Task: estimate the r2SCAN+rVV10 result for a Pca2_1 ZrO2 (111) slab in vacuum (10 cation layers) (polar c axis, OH⁻ groups added to the positive face and H⁺ ions to the negative face, 1 of each per 46 Å² surface cell) (remark: not checked against measurements).
Answer: change from the bulk in the spacing between cation layers 7 and 8 (counted from the polarization's positive face) -0.1 %, change from the bulk in the spacing between cation layers 8 and 9 (counted from the polarization's positive face) 0.1 % and change from the bulk in the spacing between cation layers 9 and 10 (counted from the polarization's positive face) -0.4 %

Q: What does PBEsol (partly with r2SCAN force constants) + T-matrix and Boltzmann transport give for F on O's site in β-Ga2O3 in C2/m (threefold (two octahedral Ga neighbors) O site, charge +1, no free-carrier scattering, 1e20 defects/cm³, averaged over directions) (remark: the same calculation in r2SCAN missed its lab check on dopants that give free carriers; the defect's scattering is probably a little low)?
A: The lattice thermal conductivity at 300 K (with only the defect's force-constant change) is 16.0 W/(m K).

Q: What does r2SCAN with spin–orbit coupling give for rock-salt LaS (r²SCAN geometry) (remark: without dispersion, so weakly bound layers or chains may lie too far apart)?
A: The ballistic conductance per area (across the (001) plane) is 0.640 ×10¹⁵ S/m², the ballistic conductance per area (across the (110) plane) is 0.662 ×10¹⁵ S/m² and the ballistic conductance per area (across the (111) plane) is 0.672 ×10¹⁵ S/m².

Q: What does r2SCAN+rVV10 give for Al-substituted rutile TiO2 with interstitial hydrogen (8-f.u. supercell, 1 Al_Ti, 1 H_i) (lowest-energy arrangement considered, (101) film with in-plane lattice parameters fixed to those of IrO2, SG P1) (remark: not checked against measurements; for one orientation of the dopants)?
A: The mean bond length of Al is 1.913 Å, the shortest bond of Al is 1.889 Å, the effective coordination number of Al is 6, the largest displacement of Al from its ideal site is 0.02 Å, the mean bond length of Ti is 1.943 Å and the shortest bond of Ti is 1.832 Å.

Task: estimate the DFT-r2SCAN result for F on O's site in amorphous In-Ga-Zn oxide (In:Ga:Zn = 1:1:2) (at an O site originally bonded to Ga at 1.79 Å, Ga at 1.85 Å, Zn at 1.94 Å, Fermi level at the conduction band minimum, against ½F2 and ½O2) (remark: a learned potential made the glass; not checked against measurements; one site in one model; in a larger cell the conduction band may take its electrons).
Answer: formation energy (charge -1) 1.10 eV

Task: estimate the r2SCAN+rVV10 result for W-site Si in free-standing 2H-WS2 single layer (remark: such values missed their lab check).
Answer: transition level above valence band (+1/0) -0.02 eV, transition level below conduction band (+1/0) 2.00 eV, transition level relative to the vacuum level (+1/0) -5.97 eV, transition level above valence band (0/-1) 1.12 eV, transition level below conduction band (0/-1) 0.85 eV and transition level relative to the vacuum level (0/-1) -4.83 eV

Task: estimate the ωB97X-D3(BJ) result for gaseous Mo(C2Me2)(CO)4⁻ (doublet, anion of: (2-butyne)tetracarbonylmolybdenum).
Answer: zero-point energy 3.197 eV

Task: estimate the CCSD(T)//ωB97X-D3(BJ) result for the vapor-phase elimination of atomic O from RuO2(OH)2 to give RuO(OH)2 (remark: not checked against measurements; some of this molecule's thresholds have a large triples correction; a ground state's spin is unsure).
Answer: bond dissociation energy at 0 K 4.39 eV

Task: estimate the r2SCAN+rVV10 result for Hf0.5Zr0.5O2 + 6.25 at.% Si (cation basis), orthorhombic Pbca, antipolar (in-plane lattice fixed to the polar phase's (111) plane at +3% biaxial strain, most stable orientation of this phase, one Hf15Zr15Si2O64 special quasirandom structure) (remark: not checked against measurements).
Answer: energy relative to the monoclinic film 79.7 meV per formula unit

Task: estimate the rev-vdW-DF2 result for the decomposition CHOH* → HCO* + H* over Al-terminated γ-TiAl(110) (remark: this method missed its lab check).
Answer: activation barrier from the adsorbed reactant 0.38 eV

Q: What does scalar-relativistic Hartree-Fock give for a pair of neutral Be and Ta atoms in vacuum (lowest potential curve found, separated-atom asymptote set to zero) (remark: not checked against measurements)?
A: The interaction energy (0.45 Å apart) is 644.6 eV, the interaction energy (0.5 Å apart) is 471.1 eV and the interaction energy (0.6 Å apart) is 267.5 eV.

Q: What does r2SCAN+rVV10 give for scandium-doped bulk AlN in the graphite-like hexagonal phase (sheets held planar, 25% doping on a cation basis, dopants filling neighboring sheets one by one) (Al36Sc12N48 periodic cell, no epitaxial constraint, relaxed lattice)?
A: The effective coordination number of Sc is 4.5, the mean bond length of Sc is 2.034 Å, the effective coordination number of Al is 4.8, the mean bond length of Al is 1.999 Å, the effective coordination number of N is 4.8 and the mean bond length of N is 2.007 Å.

Q: What does DFT-r2SCAN give for the molybdenum interstitial in wurtzite GaN (spin state with total moment 2 μB for defect charge +4 and 3 μB for defect charge +3, metastable form of the defect at charge +4) (remark: one charge would lose its carrier to a band; such values missed their lab check)?
A: The relaxation energy (charge +4, from the geometry of charge +3) is 0.65 eV, the Huang Rhys factor (charge +4, from the geometry of charge +3) is 19, the effective phonon energy (charge +4, along the +4/+3 configuration coordinate) is 28 meV, the relaxation energy (charge +3, from the geometry of charge +4) is 0.79 eV, the Huang Rhys factor (charge +3, from the geometry of charge +4) is 23 and the effective phonon energy (charge +3, along the +4/+3 configuration coordinate) is 30 meV.

Task: estimate the transition-state theory on rev-vdW-DF2//r2SCAN+rVV10 result for the reaction Ru(EtCp)* + H2 → RuH* + EtCpH on amorphous Si3N4 with 4.3 NH2 and 4.3 NH per nm², carrying the product of N-H* + Ru(EtCp)2 → N-Ru(EtCp)* + EtCpH (1.16 nm² cell, gas at 10 Pa) (remark: not checked against measurements; its edge-sharing tetrahedra may be unusually reactive; one patch of a glass that a learned potential made; the precursor's own reaction is doubtful; the slab has a lower form; with estimated vibrations).
Answer: log10 of the rate constant of the reaction from the adsorbed state in s⁻¹ (250 °C) 2.4

Q: What does PBEsol + transition-state theory with r2SCAN vibrations give for a silicon self-interstitial in NiSi2 in Fm-3m (remark: the same calculation in r2SCAN missed its lab check on diffusion in compounds; its lowest form is Si on Ni's site plus Ni interstitial)?
A: The log10 of the defect's own diffusion coefficient in cm²/s at 300 °C is -9.1.

Q: What does LAK on r2SCAN geometries give for indium-doped β-Ga2O3 (C2/m) at a doping level of 9.5×10²⁰ cm⁻³ (2.5% of the gallium sites) (neutral impurity under periodic boundary conditions, site surrounded by 6 O, cell held at the undoped r2SCAN lattice, without spin-orbit coupling) (remark: not checked against measurements)?
A: The calculated band gap of the undoped host is 3.245 eV and the calculated gap between the doped cell's filled and empty bands (at the sampled k-points) is 3.263 eV.

Task: estimate the r2SCAN+rVV10 result for the reaction Si-O + HBr → Si-Br + H-O of one molecule with one Si-O bond in organosilicate glass (SiCOH) with one methyl group to each Si (modelled as Si22C22O33H66) (at one 1.63 Å bond picked as typical, with the attacked Si bonded to 3 O and 1 C, and the leaving O to 2 Si at an angle of 130° to the bond, in the product) (remark: the glass is a bond-switching model).
Answer: Bader charge of the attacked Si 3.02 e, Bader charge of the leaving O -1.44 e, Bader charge of the molecule's Br -0.70 e and Bader charge of the transferred H 0.60 e

Q: What does rev-vdW-DF2 give for cyclo[CCCH(O)CHCHCH] adsorbed on Ru(10-15)?
A: The shortest bond from adsorbate O to surface Ru is 2.05 Å, the shortest bond from adsorbate C to surface Ru is 2.04 Å, the O-C bond length within the adsorbate is 1.46 Å and the longest C-C bond length within the adsorbate is 1.53 Å.

Task: estimate the LAK ΔSCF on r2SCAN geometries result for an O atom (neighbours Ga at 1.85 Å (which has 4 O), Zn at 1.94 Å (4 O), In at 2.06 Å (5 O)) in amorphous indium gallium zinc oxide with an atomic ratio of In:Ga:Zn = 3:1:2 (sample 3, generated by quenching, no defect introduced) (remark: not checked against measurements; a learned potential made the glass).
Answer: core-level O 1s binding-energy shift (relative to its element's mean in the defect-free film) 0.46 eV

Q: What does r2SCAN+rVV10 give for a shorted capacitor of tetragonal (P4mm) BaTiO3 (001) between Ir(001) electrodes (16 cation planes thick, ending in TiO2 below and BaO above, fcc Ir strained to fit the film, abrupt single-domain model, polarized toward the top interface) (remark: not checked against measurements)?
A: The out-of-plane zero-field polarization of the structure in the film's middle is 38.9 μC/cm², the electric displacement field in the film's middle is 39.8 μC/cm², the out-of-plane strain in the film's middle (relative to the bulk at the same in-plane lattice) is 0.5 % and the mean out-of-plane polar cation-anion offset in the bulk is 0.14 Å.

Q: What does rev-vdW-DF2//r2SCAN+rVV10 give for (cyclopentadienyl)tris(dimethylamido)hafnium adsorbed on a full inhibitor layer of 2,2,6,6-tetramethyl-3,5-heptanedione (enol) (bound by Hthd → C11H19O2* + ½ H2; 1.3 per nm²), less one molecule per cell, on bare Cu(111) surface (surface cell area 1.48 nm²) (remark: not checked against measurements)?
A: The molecular adsorption energy (negative if bound) is -1.20 eV.

Task: estimate the transition-state theory on r2SCAN+rVV10 result for the reaction [C6H6N]* + MoCl5 → Cl* + [C6H6N]MoCl4 at a full inhibitor layer of aniline (bound by aniline + OH* → C6H6N* + H2O; 4.2 per nm²), less one molecule per cell, on a-HfO2 (6.7 OH/nm²) (1.19 nm² supercell, gas pressure 10 Pa) (remark: not checked against measurements; one patch of a glass that a learned potential made; with estimated vibrations).
Answer: log10 of the prefactor of the reaction from the adsorbed state in s⁻¹ (400 °C) 14.3 and log10 of the rate constant of the reaction from the adsorbed state in s⁻¹ (400 °C) 6.2

Task: estimate the ωB97X-D3(BJ) result for gaseous 1,4-C6H4F2 (name: 1,4-difluorobenzene).
Answer: C-F bond length 1.349 Å, shortest C-C bond length 1.383 Å, longest C-C bond length 1.389 Å and C-H bond length 1.083 Å

Task: estimate the r2SCAN+rVV10 result for an unsupported (111) thin film of fluorite-structured CeO2 (Fm-3m) with 5 cation layers (double-sided H2O adsorption, 5 per side per 51 Å² cell) (remark: not checked against measurements).
Answer: mean bond length of OH bound to 3 cations (at the surface) 2.53 Å, mean Bader charge of OH bound to 3 cations (at the surface) -0.68 e, mean Bader charge of H2O bound to no cations (at the surface) -0.03 e, mean bond length of H2O bound to 1 cation (at the surface) 2.66 Å and mean Bader charge of H2O bound to 1 cation (at the surface) -0.01 e